| Crystal | Case | Theory | Result |
|---|---|---|---|
| isolated Sr⁰–Tc⁰ atom pair | lowest-energy spin-unrestricted solution found | scalar-relativistic r²SCAN | expectation value of S² at a separation of 0.7 Å 0.75; expectation value of S² at a separation of 0.8 Å 0.75; expectation value of S² at a separation of 0.9 Å 0.76; expectation value of S² at a separation of 1 Å 0.75; expectation value of S² at a separation of 1.1 Å 0.75; expectation value of S² at a separation of 1.2 Å 0.75 |
| isolated Ne⁰–Ti⁰ atom pair | lowest-energy spin-unrestricted solution found | scalar-relativistic r²SCAN | expectation value of S² at a separation of 0.125 Å 2.00; expectation value of S² at a separation of 0.15 Å 2.00; expectation value of S² at a separation of 0.2 Å 0.67; expectation value of S² at a separation of 0.25 Å 0.00; expectation value of S² at a separation of 0.3 Å 0.00; expectation value of S² at a separation of 0.35 Å 0.00 |
| an isolated pair of neutral Cd and Au atoms | lowest electronic state found, spin-unrestricted | scalar-relativistic r²SCAN | expectation value of S² at a separation of 0.4 Å 0.76; expectation value of S² at a separation of 0.45 Å 0.86; expectation value of S² at a separation of 0.5 Å 1.76; expectation value of S² at a separation of 0.6 Å 0.75; expectation value of S² at a separation of 0.7 Å 0.76; expectation value of S² at a separation of 0.8 Å 0.76 |
| isolated He⁰–Rb⁰ atom pair | lowest-energy spin-unrestricted solution found | scalar-relativistic r²SCAN | expectation value of S² at a separation of 0.3 Å 0.76; expectation value of S² at a separation of 0.35 Å 0.76; expectation value of S² at a separation of 0.4 Å 0.76; expectation value of S² at a separation of 0.45 Å 0.76; expectation value of S² at a separation of 0.5 Å 0.76; expectation value of S² at a separation of 0.6 Å 0.76 |
| isolated H⁰–Pd⁰ atom pair | lowest-energy spin-unrestricted solution found | scalar-relativistic r²SCAN | expectation value of S² at a separation of 0.25 Å 0.75; expectation value of S² at a separation of 0.3 Å 0.75; expectation value of S² at a separation of 0.35 Å 0.75; expectation value of S² at a separation of 0.4 Å 0.75; expectation value of S² at a separation of 0.45 Å 0.75; expectation value of S² at a separation of 0.5 Å 0.75 |
| isolated H⁰–Hg⁰ atom pair | lowest-energy spin-unrestricted solution found | scalar-relativistic r²SCAN | expectation value of S² at a separation of 0.7 Å 0.75; expectation value of S² at a separation of 0.8 Å 0.75; expectation value of S² at a separation of 0.9 Å 0.75; expectation value of S² at a separation of 1 Å 0.75; expectation value of S² at a separation of 1.1 Å 0.75; expectation value of S² at a separation of 1.2 Å 0.75 |
| an isolated pair of neutral Ni and Cs atoms | lowest electronic state found, spin-unrestricted | scalar-relativistic r²SCAN | expectation value of S² at a separation of 0.7 Å 0.75; expectation value of S² at a separation of 0.8 Å 0.76; expectation value of S² at a separation of 0.9 Å 0.76; expectation value of S² at a separation of 1 Å 0.76; expectation value of S² at a separation of 1.1 Å 0.75; expectation value of S² at a separation of 1.2 Å 0.75 |
| isolated O⁰–Xe⁰ atom pair | lowest-energy spin-unrestricted solution found | scalar-relativistic r²SCAN | expectation value of S² at a separation of 1.1 Å 0.00; expectation value of S² at a separation of 1.2 Å 0.00; expectation value of S² at a separation of 1.3 Å 0.00; expectation value of S² at a separation of 1.4 Å 0.00; expectation value of S² at a separation of 1.5 Å 0.00; expectation value of S² at a separation of 1.6 Å 0.00 |
| isolated Be⁰–Fe⁰ atom pair | lowest-energy spin-unrestricted solution found | scalar-relativistic r²SCAN | expectation value of S² at a separation of 0.1 Å 0.00; expectation value of S² at a separation of 0.125 Å 0.00; expectation value of S² at a separation of 0.15 Å 0.00; expectation value of S² at a separation of 0.2 Å 0.00; expectation value of S² at a separation of 0.25 Å 0.00; expectation value of S² at a separation of 0.3 Å 0.00 |
| isolated Cu⁰–Nb⁰ atom pair | lowest-energy spin-unrestricted solution found | scalar-relativistic r²SCAN | expectation value of S² at a separation of 2.2 Å 6.04 |
| isolated Ne⁰–Rb⁰ atom pair | lowest-energy spin-unrestricted solution found | scalar-relativistic r²SCAN | expectation value of S² at a separation of 1.1 Å 0.75; expectation value of S² at a separation of 1.2 Å 0.75; expectation value of S² at a separation of 1.3 Å 0.75; expectation value of S² at a separation of 1.4 Å 0.75; expectation value of S² at a separation of 1.5 Å 0.75; expectation value of S² at a separation of 1.6 Å 0.75 |
| isolated V⁰–Nb⁰ atom pair | lowest-energy spin-unrestricted solution found | scalar-relativistic r²SCAN | expectation value of S² at a separation of 1.2 Å 0.00; expectation value of S² at a separation of 1.3 Å 0.00; expectation value of S² at a separation of 1.4 Å 0.00; expectation value of S² at a separation of 1.5 Å 2.00; expectation value of S² at a separation of 1.6 Å 2.01; expectation value of S² at a separation of 1.8 Å 1.22 |